* Mg2CdZnS4 (space group R3m): PBEsol+D3(BJ) volume per atom 22 Å³/atom
* B2 iron monosilicide, biaxially strained by +1% in the (110) plane: TPSS volume per atom 10 Å³/atom